| crystal | system | method | remark | energetically favoured charge state with EF at the top of the GaN valence band [e] | charge state with the lowest formation energy for EF at the CBM of GaN [e] |
|---|---|---|---|---|---|
| near-interface Ga dangling bond (three N neighbours) with an extra S, Si₃N₄ on polar-face GaN | 0.6 Å deep in GaN, interface 1, Ga-face (0001) GaN/Si₃N₄ | HISS | one site in one model; shallow levels aren't counted; a lower structure may be missing; the passivant also bonds to other atoms; its rebonding leaves an atom further out short of a bond | 3 | -1 |
| nitrogen vacancy with an added fluorine atom near the interface of SiO₂ deposited on the polar faces of GaN | 3.9 Å deep in GaN, interface 1, Ga-face (0001) GaN/SiO₂ | r2SCAN | one site in one model; shallow levels aren't counted | 2 | 0.00 |
| an N vacancy with added 2 H near the interface of Al2O3 on GaN(0001) | 0.9 Å into the GaN from interface 2, the N face, (000-1), of GaN against Al2O3 | HSE06 | one site in one model; shallow levels aren't counted; the passivant doesn't stay bonded at the defect; includes a wider rearrangement of the stack; the defect moves or rebonds away from this site | 5 | 1 |
| Ga dangling bond (backed by three N) with added SH near the interface of HfO2 on GaN(0001) | 0.7 Å deep in GaN, interface 1, Ga-face (0001) GaN/HfO₂ | TASK | one site in one model; shallow levels aren't counted; a lower structure may be missing; the passivant also bonds to other atoms; its depth differs with its charge | 2 | 0.00 |